According to r2SCAN on HSE06 geometries, carbon on the oxygen site (C_O) in MgO (magnesium oxide) (space group Fm-3m) (charge +2, spin 1, about C2v symmetry, nucleus: O with 1 C at 1.39 Å and 4 Mg at 1.96 to 2.38 Å, 1.39 Å from the atom with the most spin) (remark: this charge is never the stable one; in a test radical the isotropic part was over 25% off the all-electron value) has an isotropic part of the ¹⁷O hyperfine tensor of -24.2 MHz and an electron–nuclear dipolar coupling constant T for ¹⁷O (A∥ = A_iso + 2T) of 10.6 MHz.

According to PBEsol on HSE06 geometries, iron on the aluminum site (Fe_Al) in alpha-alumina (space group R-3c) (charge +2, spin 3/2, about C3 symmetry, nucleus: O with 4 Al at 1.84 to 2.00 Å, 3.51 Å from the atom with the most spin, mean of 3 alike) has an isotropic part of the ¹⁷O hyperfine tensor of -0.80 MHz, an electron–nuclear dipolar coupling constant T for ¹⁷O (A∥ = A_iso + 2T) of -0.95 MHz, a ¹⁷O quadrupole coupling constant of 2.24 MHz and a site spin magnetisation (Voronoi-cell integration) of 0.015 electrons.

According to PBEsol on HSE06 geometries, Rh on Ga's site in InGaZnO4 (space group P2/m) (Ga and Zn ordered in rows, charge +1, spin 1/2, about Cs symmetry, nucleus: O with 1 Rh at 1.99 Å and 3 In at 2.22 to 2.28 Å, 1.99 Å from the atom with the most spin) has an isotropic part of the ¹⁷O hyperfine tensor of -1.28 MHz, an electron–nuclear dipolar coupling constant T for ¹⁷O (A∥ = A_iso + 2T) of -1.90 MHz, a ¹⁷O quadrupole coupling constant of -4.08 MHz and a site spin magnetisation (Voronoi-cell integration) of 0.005 electrons.

According to PBEsol on HSE06 geometries, a complex of an oxygen-site vacancy and germanium on the silicon site (V_O–Ge_Si) in α-quartz silica (space group P3221) (charge -1, spin 1/2, about C1 symmetry, nucleus: O with 1 Si at 1.57 Å and 1 Ge at 1.87 Å, 1.87 Å from the atom with the most spin) (remark: a lower, rearranged state exists) has an isotropic part of the ¹⁷O hyperfine tensor of -144 MHz, an electron–nuclear dipolar coupling constant T for ¹⁷O (A∥ = A_iso + 2T) of -13.2 MHz, a ¹⁷O quadrupole coupling constant of -4.85 MHz and a site spin magnetisation (Voronoi-cell integration) of 0.100 electrons.

According to HSE06 hybrid DFT, a vacancy of Zr in HfZrO4 (space group Pc) (polar orthorhombic phase, Hf and Zr in alternate (001) planes, charge -3, spin 1/2, about C1 symmetry, nucleus: O with 2 Hf at 2.16 to 2.28 Å, 2 Zr at 2.17 to 2.28 Å and 1 O at 2.20 Å, 2.2 Å from the atom with the most spin) (remark: this charge is never the stable one) has an isotropic part of the ¹⁷O hyperfine tensor of -53.1 MHz, an electron–nuclear dipolar coupling constant T for ¹⁷O (A∥ = A_iso + 2T) of -28.9 MHz, a ¹⁷O quadrupole coupling constant of -2.33 MHz, a η_EFG of 0.56, a site spin magnetisation (Voronoi-cell integration) of 0.169 electrons and a spin-up minus spin-down s occupation in the atom's PAW sphere of 0.007 electrons.

At the PBEsol on HSE06 geometries level, iron on the tin site (Fe_Sn) in cassiterite (tin dioxide) (charge -1, spin 5/2, about D2h symmetry, nucleus: O with 2 Sn at 2.03 to 2.04 Å and 1 Fe at 2.04 Å, 2.04 Å from the atom with the most spin, mean of 4 alike) shows an isotropic part of the ¹⁷O hyperfine tensor of -11.6 MHz, an electron–nuclear dipolar coupling constant T for ¹⁷O (A∥ = A_iso + 2T) of -2.11 MHz, a ¹⁷O quadrupole coupling constant of 5.43 MHz and a site spin magnetisation (Voronoi-cell integration) of 0.133 electrons.

According to PBEsol on HSE06 geometries, aluminum on the titanium site (Al_Ti) in antiferrodistortive strontium titanate (charge +1, spin 1, about C1 symmetry, nucleus: O with 1 Al at 1.89 Å, 1 Ti at 1.95 Å and 3 Sr at 2.77 to 2.82 Å, 2.61 Å from the atom with the most spin) (remark: some of the distortion may be the host's own) has an isotropic part of the ¹⁷O hyperfine tensor of -5.95 MHz, an electron–nuclear dipolar coupling constant T for ¹⁷O (A∥ = A_iso + 2T) of 6.71 MHz, a ¹⁷O quadrupole coupling constant of -0.49 MHz and a site spin magnetisation (Voronoi-cell integration) of 0.170 electrons.

At the DD-PBE0 on HSE06 geometries level, a carbon interstitial (C_i) in monoclinic zirconia (charge +1, spin 1/2, about C1 symmetry, nucleus: O with 1 C at 1.40 Å and 3 Zr at 2.18 to 2.35 Å, 1.4 Å from the atom with the most spin) (remark: this charge is never the stable one) shows an isotropic part of the ¹⁷O hyperfine tensor of -10.9 MHz, an electron–nuclear dipolar coupling constant T for ¹⁷O (A∥ = A_iso + 2T) of -14.6 MHz, a ¹⁷O quadrupole coupling constant of -6.62 MHz and a site spin magnetisation (Voronoi-cell integration) of 0.088 electrons.

At the PBEsol on HSE06 geometries level, a silicon–nitrogen divacancy (V_Si–V_N) in sinoite (disilicon dinitride oxide) (charge +1, spin 1, about C1 symmetry, nucleus: O with 2 Si at 1.61 to 1.65 Å, 6.53 Å from the atom with the most spin) shows an isotropic part of the ¹⁷O hyperfine tensor of -7.79 MHz, an electron–nuclear dipolar coupling constant T for ¹⁷O (A∥ = A_iso + 2T) of -1.96 MHz, a ¹⁷O quadrupole coupling constant of -5.37 MHz and a site spin magnetisation (Voronoi-cell integration) of 0.024 electrons.

According to r2SCAN on HSE06 geometries, a complex of an oxygen-site vacancy and tin on the hafnium site (V_O–Sn_Hf) in monoclinic hafnium oxide (space group P21/c) (charge +1, spin 1/2, on the O site with 3 Hf at a mean 2.08 Å, about C1 symmetry, nucleus: O with 2 Hf at 2.01 to 2.07 Å and 1 Sn at 2.17 Å, 2.17 Å from the atom with the most spin) (remark: this charge is never the stable one; in a test radical the isotropic part was over 25% off the all-electron value) has an isotropic part of the ¹⁷O hyperfine tensor of -61.0 MHz and an electron–nuclear dipolar coupling constant T for ¹⁷O (A∥ = A_iso + 2T) of -18.0 MHz.

At the HSE06 hybrid DFT level, a complex of a hydrogen interstitial and a hydrogen interstitial (H_i–H_i) in rutile (titanium dioxide) (charge +1, spin 1/2, about C1 symmetry, nucleus: O with 3 Ti at 1.89 to 2.04 Å, 2.04 Å from the atom with the most spin) (remark: this charge is never the stable one) shows an isotropic part of the ¹⁷O hyperfine tensor of 5.59 MHz, an electron–nuclear dipolar coupling constant T for ¹⁷O (A∥ = A_iso + 2T) of -2.38 MHz, a ¹⁷O quadrupole coupling constant of 1.37 MHz, a η_EFG of 0.77, a site spin magnetisation (Voronoi-cell integration) of 0.014 electrons and a spin-up minus spin-down s occupation in the atom's PAW sphere of -0.001 electrons.

According to PBEsol on HSE06 geometries, fluorine on the oxygen site (F_O) in α-quartz germanium dioxide (charge 0, spin 1/2, about C1 symmetry, nucleus: O with 2 Ge at 1.73 to 1.78 Å, 1.78 Å from the atom with the most spin) (remark: this charge is never the stable one) has an isotropic part of the ¹⁷O hyperfine tensor of -83.6 MHz, an electron–nuclear dipolar coupling constant T for ¹⁷O (A∥ = A_iso + 2T) of -13.1 MHz, a ¹⁷O quadrupole coupling constant of -7.33 MHz and a site spin magnetisation (Voronoi-cell integration) of 0.087 electrons.